First-principles data

ordered PbCdS₁.₅Te₀.₅ (Pm, monoclinic) | LDA | bulk modulus: 37 GPa
PtNiGeSi (Pmm2, orthorhombic), at 7.5 GPa | HSEsol | volume: 13 Å³ per atom
Cu₂CdSiSeTe₃ (Cm, monoclinic) | PBEsol | calculated smallest direct gap: 0.295 eV
ordered CsIn₀.₅Ga₀.₅H₂ (Amm2, orthorhombic) | PET-OMAD-S+D3(BJ) (machine-learned potential) (remark: without LO-TO splitting) | top optical phonon: 1588 cm⁻¹